Calculated properties

formula & symmetry & system & method & result & experimental value \\
\hline
CaTi4P6O24 & R-3, #148 & - & PBEsol & cell length a 8.467 Å; c-axis lattice parameter 21.92 Å & a = 8.375, c = 22.061 Å (NaSiCON type) \\
RuCuAl4(11-20) & R-3m, #166 & 4.1 Å thin film & PET-OMat-S (machine-learned potential) & specific surface energy 1.28 J m⁻² & - \\